At the r2SCAN+rVV10 with HSE06 band edges level, trigonal BaZnO<sub>2</sub>(0001) with a TaN(10-10) (P-62m) overlayer (remark: this method failed a lab check: a barrier's change between two metals on one substrate) shows a barrier height Φ<sub>Bn</sub> of 0.54 eV and a barrier height Φ<sub>Bp</sub> of 3.44 eV.
At the HSE06 + spin-orbit coupling level, the AlAsP (P fraction 0.625)/Al<sub>0.625</sub>Ga<sub>0.375</sub>As<sub>0.5</sub>P<sub>0.5</sub> heterojunction grown on GaP(001) shows an E<sub>c</sub>(Al<sub>0.625</sub>Ga<sub>0.375</sub>As<sub>0.5</sub>P<sub>0.5</sub>) - E<sub>c</sub>(AlAs<sub>0.375</sub>P<sub>0.625</sub>) of 0.230 eV, an E<sub>v</sub>(AlAs<sub>0.375</sub>P<sub>0.625</sub>) - E<sub>v</sub>(Al<sub>0.625</sub>Ga<sub>0.375</sub>As<sub>0.5</sub>P<sub>0.5</sub>) of -0.292 eV, a theoretical E<sub>g</sub>(AlAs<sub>0.375</sub>P<sub>0.625</sub>) of 1.904 eV and a theoretical E<sub>g</sub>(Al<sub>0.625</sub>Ga<sub>0.375</sub>As<sub>0.5</sub>P<sub>0.5</sub>) of 1.843 eV.